KBa3Cu8S8 [Pm] | r2SCAN | theoretical density 5.30 g/cm3 | energy relative to competing phases 16 meV per atom | cohesive energy (E_coh) 4.10 eV atom⁻¹ | density of states at the Fermi level 0.35 per eV per atom
orthorhombic ZnSr2P2 [Cmc21] | r2SCAN+rVV10 | theoretical density 4.02 g/cm3 | energy relative to competing phases -51 meV per atom | cohesive energy (E_coh) 3.65 eV atom⁻¹
ScMoN2 [P63/mmc] | r2SCAN | theoretical density 6.72 g/cm3 | energy relative to competing phases 129 meV per atom | cohesive energy (E_coh) 6.03 eV atom⁻¹ | density of states at the Fermi level 0.76 per eV per atom
Y2BeAlBO7 [P21] | r2SCAN | theoretical density 4.44 g/cm3 | energy relative to competing phases -1 meV per atom | cohesive energy (E_coh) 6.90 eV atom⁻¹
triclinic Al2Ge3O9 [P-1] | r2SCAN | theoretical density 5.41 g/cm3 | cohesive energy (E_coh) 5.50 eV atom⁻¹
orthorhombic ZnHgCl4 [I222] | r2SCAN+rVV10 | theoretical density 4.28 g/cm3 | energy relative to competing phases 68 meV per atom | cohesive energy (E_coh) 2.32 eV atom⁻¹
L12 InMg3 [Pm-3m] | r2SCAN | theoretical density 3.51 g/cm3 | energy relative to competing phases -7 meV per atom | cohesive energy (E_coh) 1.99 eV atom⁻¹ | density of states at the Fermi level 0.37 per eV per atom
tetragonal BiTa5Hf2Rb [P4/nmm], no spin | r2SCAN+rVV10 | theoretical density 12.01 g/cm3 | cohesive energy (E_coh) 6.58 eV atom⁻¹ | density of states at the Fermi level 1.046 per eV per atom
tetragonal Zr2Y2NaKO8 [P-421m] | r2SCAN | theoretical density 4.41 g/cm3 | energy relative to competing phases 59 meV per atom | cohesive energy (E_coh) 6.49 eV atom⁻¹
monoclinic AgLi5O4 [C2/m] | r2SCAN | theoretical density 3.39 g/cm3 | cohesive energy (E_coh) 3.82 eV atom⁻¹
cubic Ti4Sr3BaO12 [Im-3m] | r2SCAN+rVV10 | theoretical density 5.39 g/cm3 | energy relative to competing phases 5 meV per atom | cohesive energy (E_coh) 6.61 eV atom⁻¹
MgSc2HfTe6 [Fdd2] | r2SCAN+rVV10 | theoretical density 5.92 g/cm3 | energy relative to competing phases 45 meV per atom | cohesive energy (E_coh) 4.37 eV atom⁻¹